Calculated properties

Sc3Te4 in Cmmm, no. 65 by r2SCAN+rVV10 → distance between the nearest scandium and tellurium atoms 2.87 angstrom